With r2SCAN, we obtain for rhombohedral MgGa2N2 (No. 166) a G-modulus of 108 GPa and a Young's modulus E of 262 GPa.

With r2SCAN, we obtain for a (10-11) slab of rhombohedral BaHfS3 (No. 148) a surface formation energy of 0.47 J m-2.

Calculations on Cs2Ge11 (Ama2) (no spin) with r2SCAN yield a calculated energy band gap of 0.19 eV.

Calculations on rhombohedral Pb2TeSe (No. 166) with r²SCAN+rVV10 yield a bulk elastic modulus of 49 GPa.

Calculations on tetragonal KBa2V4Si2N11 (No. 100) with an optimally tuned hybrid (PBE-based) yield a short-range HFX fraction α_SR (tuned) of 24.8 % and a spread of the Wannier function used for tuning of 1.76 Å².

With Meep, on r²SCAN with the gap of HSE06, we obtain for orthorhombic Zr3N4 a wire-grid polarizer extinction ratio at 248 nm of 43.9 dB and a WGP transmission T (λ = 248 nm) of 38 %.

With HSE06, we obtain for orthorhombic CaLa(O2)2F (No. 62) a frequency of the highest optical mode at Γ calculated with the HSE06 hybrid functional, neglecting LO–TO splitting of 946 cm^-1, a Raman scattering efficiency of the strongest peak above 50 cm⁻¹ (HSE06) of 86.4 10⁻⁹ per cm and steradian, a sum of HSE06 scattering efficiencies of all Raman peaks above 50 cm⁻¹ excluding longitudinal optical phonons of 260.9 10⁻⁹ per cm and steradian, an integrated intensity of the strongest Raman mode normalized to the total spectral area, calculated with HSE06 of 33 % and a position of the strongest Raman peak (HSE06) of 941 cm^-1.

With Boltzmann equation in r²SCAN+U, we obtain for orthorhombic NiAlBO4 (No. 62) (temperature: 300) (remark: without scattering by spins) a r2SCAN+U direction-averaged lattice thermal conductivity κ_L at 300 K of 17.2 W m⁻¹ K⁻¹, a lattice thermal conductivity along the least conductive direction at 300 K (BTE, r2SCAN+U) of 11.39 W m⁻¹ K⁻¹ and a κ_lat anisotropy ratio (max/min) at 300 K from BTE calculations using r2SCAN with a Hubbard U correction of 1.79.

With r²SCAN+rVV10, we obtain for rhombohedral NaTl3Cl4 (No. 160) an atomic volume of 29.5 Å³/atom.

With the Boltzmann equation for a metal (r²SCAN, scaled by Ziman's formula, with PBEsol's spin-orbit correction), we obtain for MgIr8Al7 (R-3m) a r2SCAN Ziman electron-phonon resistivity at 77 K, SOC-corrected where applicable of 0.28 μΩ·cm.

With r²SCAN, from the optical spectrum, we obtain for rhombohedral SrCo12B6 (No. 166) a ħω_p (Drude) of 2.62 eV.

With r²SCAN+rVV10, we obtain for orthorhombic NaLi2Ba3Ag2Po2Te6 (No. 35) a minimum plasma energy over polarizations of 0.04 eV, a principal plasma energy ratio ħω_p,mid/ħω_p,max of 0.98, a flat-surface solar absorptance of 51 %, a visible light transmittance of a film 10 nm thick of 85 %, a plasmonic quality factor −ε_1/ε_2 at 633 nm of 0.00 and a reflectance (633 nm) of 45 %.

Calculations on Sc3IrO6 (R-3) with the Bethe-Salpeter equation (on r²SCAN's bands) yield a Bethe-Salpeter binding energy E_b of the first singlet exciton of 1.363 eV, a singlet–triplet energy gap ΔE_ST of 407.4 meV, a f_osc (first bright exciton, optimal polarization) of 0.5 per nm³, a first bright exciton's total oscillator strength of 0.15 per nm³, an energy spacing from the lowest singlet exciton (S_1) to the first nondark one of 1050 meV and an energy of the first bright exciton relative to the lowest singlet exciton of 1179 meV.

Calculations on a (110) slab of triclinic TlNbI3Br2Cl (No. 1) with r²SCAN+rVV10 (remark: may be polar) yield a surface formation energy of 0.18 J m-2.

With r²SCAN, with independent particles, we obtain for 4H-InN an optical constant k of the film at 193 nm of 1.12 and a 193 nm refractive index (RI) of the film of 2.14.

With r2SCAN, we obtain for tetragonal CoNiSi4 (No. 141) a pressure coefficient dν/dP of the highest optical mode at Γ of 4.09 cm⁻¹ per GPa, a mode Grüneisen parameter γ_i for the highest zone-centre optical mode of 1.76, a dω/dP of the highest Raman-active mode of 4.29 cm⁻¹ per GPa, a lowest mode Grüneisen parameter among Γ-point phonons above 50 cm⁻¹ of 1.31, a bulk modulus B under hydrostatic conditions of 189 GPa and a frequency of the highest optical mode at q = 0 neglecting LO–TO splitting of 438 cm^-1.